DFT results

[TASK] an O vacancy near the interface of amorphous Al2O3 on ZnO(11-20), 0.5 Å into the amorphous Al2O3 from interface 1 (remark: one site in one model; one charge is only metastable; a lower structure may be missing; the same calculation in HSE06 missed its lab check): Fermi level position above the ZnO VBM where the stable charge state changes between +2 and 0 = 2.78 eV